We ran r²SCAN+rVV10 on monoclinic cobaltic chloride [C2/m] and found that its computed largest gap near EF is 1.589 eV and its computed energy gap between occupied and unoccupied states is 1.589 eV. When Zr at the Ti position (Zr_Ti) (site 2 of 2) in rhombohedral Al4 C6 Ti3 [R3̄m] (1 out of 12) is calculated with MACE-MPA-0 (machine-learned potential), the substitution energy is -0.19 eV. We ran GGA-PBEsol on hexagonal Bi1 Mg5 [P6̄2m] and found that its ΔHf is -0.04 eV/atom. When trigonal Cl6 Ge1 Rb1 V1 [P312] is calculated with GGA-PBEsol, the lattice parameter along the a axis is 6.514 Å, the c is 7.159 Å, the mass per unit volume is 2.662 g/cm³, the average nearest-neighbour interatomic distance is 2.491 Å and the minimum distance between any two atoms is 2.365 Å.